Computed values

compound & space group & functional & result \\
\hline
tetragonal Ca$_2$Ga$_4$PdRh$_3$ & P$\bar{4}$m2, no. 115 & DFT (r2SCAN) & Ca 3d PDOS at E$_F$ (states/eV/Ca atom) 0.24; Rh 4d PDOS at E$_F$ (states/eV/Rh atom) 0.38; Pd 4d PDOS at E$_F$ (states/eV/Pd atom) 0.11; Ga 4s PDOS at E$_F$ (states/eV/Ga atom) 0.055; Ga 4p PDOS at E$_F$ (states/eV/Ga atom) 0.38 \\
tetragonal MgNi$_3$Sc$_2$ & P4/mmm, no. 123 & DFT (r2SCAN) & Sc 3d PDOS at E$_F$ (states/eV/Sc atom) 0.50; Ni 3d PDOS at E$_F$ (states/eV/Ni atom) 0.47 \\